Computed values

Formula  System  Method  Remark  Average fluorine Born charge along a [e]  bb component of the Born effective charge tensor averaged over F sites [e]  Site-averaged BEC of F along c [e]
(In, F) co-substituted perovskite BaTiO₃ (1 In on Ti sites and 1 F on O sites per 8 formula units)  lowest-energy configuration found, zero stress, space group P1, pseudocubic axes with a ≤ b ≤ c  PBEsol on r2SCAN+rVV10 geometries  not checked against measurements  -1.20  -1.32  -2.53